Computed values

- ZrRuSi (space group P-62m), +2% biaxial strain in the (11-20) plane: r²SCAN theoretical Eg 0.0 eV; vs measured: unstrained ZrRuSi (Fe2P type, P-62m): band gap = 0 eV (a metal, no gap)